DFT results

| compound | space group | case | experimental value | theory | remark | result |
|---|---|---|---|---|---|---|
| AlCr3N4 | Pm-3m | - | - | DFT-r2SCAN | - | net magnetic moment 0.00 μB/atom |
| CdTi | P4/nmm, No. 129 | - | - | DFT-r2SCAN | - | density 7.08 g/cm³; energy above competing phases -8 meV/atom; cohesive energy 2.95 eV/atom; states at Fermi level 0.58 per eV per atom |
| CaAg2GeS4 | I222, No. 23 | - | - | DFT-r2SCAN | - | formation energy -0.82 eV/atom |
| ThCeN2Te | P4/nmm, No. 129 | - | - | DFT-r2SCAN | - | formation energy -1.93 eV/atom |
| SrCaPb2S4 | P4mm | - | - | r2SCAN, averaged at 300 K | - | mean hole mass 0.32 mₑ |
| Pb6ThY | Fm-3m, No. 225 | - | - | DFT-r2SCAN | - | formation energy -0.35 eV/atom |
| Ti2HoNaO6 | Pbcm, No. 57 | - | - | DFT-r2SCAN | 4f levels left out | theoretical band gap 3.29 eV |
| SrLaAlO4 | I4mm | - | - | r2SCAN, for one domain at 0 K | - | size of the longitudinal piezoelectric coefficient d along c 8.8 pC/N |
| SnS2 | Pnnm | - | SnS2 (CdI2 type, P-3m1): size of the birefringence = 0.69 (single crystal, at 690 nm); SnS2 (P-3m1): refractive index = 2.85 (in the basal plane) | r2SCAN, of the electrons alone, at long wavelengths | - | birefringence 0.159; refractive index 3.194 |
| Li2ZnCl4 | I-42m | - | - | DFT-r2SCAN | - | density 2.25 g/cm³; energy above competing phases 0 meV/atom; cohesive energy 3.18 eV/atom |
| Pb6TlS7 | R-3, No. 148 | - | - | anisotropic Eliashberg theory in r2SCAN | - | superconducting temperature by anisotropic Eliashberg theory in r2SCAN 6.4 K |
| PdAl2 | Fm-3m | wavelength: 633, thickness: 10 | - | DFT-PBEsol | - | contrast of the reflectance between polarisations at 633 nm 0 points |
| AuYO2 | P6_3/mmc, No. 194 | - | - | DFT-r2SCAN | - | mean electron effective mass 0.48 m_e |
| Na3Sm2B3O9 | Ama2, No. 40 | - | - | DFT-r2SCAN | - | volume 11.6 Å³/atom |
| Zr2BrCl | R3m | temperature: 900 | - | a constant relaxation time in r2SCAN with spin-orbit coupling | - | Seebeck coefficient without doping at 900 K -40 μV/K |
| HgSbO3 | P-31m, No. 162 | - | - | DFT-HSE06 | - | volume 18.3 Å³/atom |